{"compound": "charge-compensated Gd/Ti co-doped polar orthorhombic ZrO2 (Pca2_1) with Gd on 12.5% and Ti on 6.25% of cation sites and vacancies on 3.12% of O sites", "system": "fully relaxed, single Zr26Gd4Ti2O62 SQS", "method": "HSE06 hybrid DFT", "remark": "not checked against measurements; the polar phase is strongly distorted", "a-axis length [Å]": 5.241, "unit-cell edge b [Å]": 5.114, "lattice parameter c [Å]": 5.120}
{"compound": "Si(100)(2×1) with 0.5 ML OH and 0.5 ML H paired on each dimer, with OH confined to one side of the row", "system": "C atom (in C2H6Al; bonded to 3 H and Al; one of 2 alike) of reacted AlMe3 (split into C2H7AlO (with OH from the slab, on O) and CH3 (on Si)), adsorbed at an areal density of 0.85/nm²", "method": "r²SCAN ΔSCF on r²SCAN+rVV10 geometries", "remark": "its lab check passed, but had no case like this; other products may be lower", "EB(C 1s) (adsorbate-free surface E_vac = 0, calibrated to one experimental line) [eV]": 288.00}
{"compound": "amorphous TiO2 with 4.1 OH per nm²", "system": "reaction C2H3O2* + H2 → AcOH + H* at a full inhibitor layer of acetic acid (bound by AcOH + OH* → C2H3O2* + H2O; 4.1 per nm²), 1.46 nm² cell, gas at 10 Pa", "method": "transition-state theory on r²SCAN+rVV10", "remark": "this method missed its lab check on layers' densities and losses; one patch of a glass that a learned potential made", "Ea,des of the gaseous product at 250 °C (Arrhenius) [eV]": 1.06, "log10(A_des / s⁻¹) for the gaseous product at 250 °C": 18.2, "log10(k_des/s⁻¹) of the gaseous product at 250 °C": 8.0}
{"compound": "gas-phase reaction Ta(nBu)Cl4 → TaCl4 + nBu", "method": "a collision-limit estimate on ωB97M(2)//PBE0-D3(BJ)", "remark": "not checked against measurements", "log10 of an upper bound on the high-pressure rate constant in s⁻¹ at 200 °C": -4.7, "log10 of an upper bound on the high-pressure rate constant in s⁻¹ at 300 °C": -0.3, "log10 of an upper bound on the high-pressure rate constant in s⁻¹ at 400 °C": 2.8}
{"compound": "(101) surface of α-cristobalite SiO2 with a single-silanol density of 4.9 nm⁻²", "system": "Si atom (in C3H9OSi; bonded to O and 2 C, and to O of the surface) of the adsorbed product of the step O-SiMe3* + H2O2 → O-SiMe2(OMe)* + H2O (earlier: SiMe3(NMe2) binds at O-H and loses NMe2 as HNMe2), adsorbed at an areal density of 0.61/nm²", "method": "HSE06 ΔSCF on r²SCAN+rVV10 geometries", "remark": "its lab check passed, but had no case like this; the product may have lower forms", "EB(Si 2p3/2) (adsorbate-free surface E_vac = 0, calibrated to one experimental line) [eV]": 107.37, "ΔEB(Si 2p3/2) relative to the substrate line [eV]": -1.32}
{"compound": "aqueous conversion of [LaF(H2O)8]²⁺ (capped square antiprismatic, singlet) to [LaF(H2O)6]²⁺ (capped trigonal prismatic, singlet)", "system": "mass-balanced with liquid-phase water", "method": "PBE0-D3(BJ)/SMD//B3LYP-D4 with no outer waters", "remark": "not checked against measurements", "standard Gibbs energy change at 25 °C [kJ/mol]": -12.2}
{"compound": "bare copper(111)", "system": "HfCl4 adsorbed on a full inhibitor layer of butanethiol (bound by BuSH → C4H9S* + ½ H2; 6.1 per nm²), less one molecule per cell,, supercell area of 1.48 nm²", "method": "rev-vdW-DF2//r²SCAN+rVV10", "remark": "not checked against measurements", "molecular adsorption energy (negative if bound) [eV]": -0.45}
{"compound": "amorphous In-Ga oxide (In:Ga = 1:1)", "system": "O atom (bonded to 2 In and 1 Ga; 3.13 Å from the defect) at an O vacancy holding one H (charge +1; as H on metal; the missing O was bonded to 3 In and 1 Ga; nearest metals Ga at 1.8 Å, In at 2.3 Å, In at 2.4 Å, Ga at 3.2 Å and In at 3.3 Å)", "method": "r2SCAN meta-GGA", "remark": "not checked against measurements; a learned potential made the glass; without the cell's charged background, about 0.2 eV higher per unit of positive charge; with the core hole its sign may differ", "O 1s binding energy shift in the initial-state approximation, relative to the O mean in the pristine film [eV]": 0.32, "O 1s BE shift (initial state only, same atom, defective minus pristine) [eV]": -0.06}